m-zirconia, pair made of zirconium-site tantalum and oxygen-site chlorine (Ta<sub>Zr</sub>–Cl<sub>O</sub>), charge -1, spin 1/2, on the O site with 3 Zr at a mean 2.09 Å, about C1 symmetry, nucleus: Zr with 7 O at 2.07 to 2.30 Å, 3.39 Å from the atom with the most spin; HSE06 (remark: hardly checked against measurements for such a metal; this charge is never the stable one; the isotropic part is numerically unsure by about 3 MHz; the isotropic part lacks core polarization); ⁹¹Zr principal hyperfine coupling constant of smallest magnitude -5.72 MHz; ⁹¹Zr hyperfine interaction tensor eigenvalue of second-largest magnitude -7.20 MHz; A(⁹¹Zr) principal value (largest in magnitude) -7.75 MHz
ordered Hf<sub>0.5</sub>Zr<sub>0.5</sub>O<sub>2</sub> (space group Pc), pair made of hafnium-site tungsten and zirconium-site aluminum (W<sub>Hf</sub>–Al<sub>Zr</sub>), polar orthorhombic phase, Hf and Zr in alternate (001) planes, charge -2, spin 3/2, about C1 symmetry, nucleus: Zr with 7 O at 2.02 to 2.41 Å, 3.06 Å from the atom with the most spin; HSE06 (remark: hardly checked against measurements for such a metal; the isotropic part is numerically unsure by about 3 MHz; the isotropic part lacks core polarization); ⁹¹Zr principal hyperfine coupling constant of smallest magnitude 3.02 MHz; ⁹¹Zr hyperfine interaction tensor eigenvalue of second-largest magnitude 5.32 MHz; A(⁹¹Zr) principal value (largest in magnitude) 6.50 MHz